| crystal | space group | system | functional | calculated band gap [eV] |
|---|---|---|---|---|
| CaHfN2 | I41/amd | - | HSE06 | 1.04 |
| Ca₂BaSeO₆ | R-3, no. 148 | - | PBE0 | 5.39 |
| YLaCN₂O₂ | P3m1, no. 156 | pressure: 5 GPa | PBEsol | 3.87 |
| PH₂F₃ | Cmcm, no. 63 | pressure: 1 GPa | RS-DDH | 11.55 |